Calculated properties

compound, functional, smallest bond length between C of the adsorbate and Ru of the surface [Å], smallest bond length between O of the adsorbate and Ru of the surface [Å], d_max(C-N) within the adsorbate [Å], C–C bond length in the adsorbate [Å], d_max(C-H) within the adsorbate [Å], d(C–O) in the adsorbate [Å]
CH3C(O)NC adsorbed on Ru(0001), rev-vdW-DF2, 2.02, 2.08, 1.34, 1.49, 1.10, 1.31